DFT results

DFT-PBE run on Al3GaO6 in Cm, +3% biaxial strain in the (010) plane finished: volume = 10 Å³ per atom
DFT-PBE run on Fe3Li3NbO8 in R-3m, [0001] axis strained uniaxially by -1.5% finished: volume = 10 Å³ per atom